Computed values

gaseous Te(NHMe)(NEtMe)⁻ (doublet, anion of: (ethylmethylamido)(methylamido)tellurium) was studied in ωB97X-D3(BJ), where its Hirshfeld charge on Te equals -0.13 e, its Hirshfeld group charge of NHMe equals -0.37 e, its net Hirshfeld charge on the ethylmethylamide ligand equals -0.49 e, its integrated spin density on the Te atom (Hirshfeld partitioning) equals 0.50, its Hirshfeld α−β population summed over the NHMe ligand equals 0.25 and its Hirshfeld spin population on the NEtMe ligand equals 0.26.
Within ωB97X-D3(BJ), gaseous TeMe(NiPr2) (name: (diisopropylamido)(methyl)tellurium) is found to have a Hirshfeld charge on Te of 0.15 e, a charge on the methyl ligand from Hirshfeld population analysis of -0.03 e and a ligand charge (Hirshfeld), diisopropylamido of -0.11 e.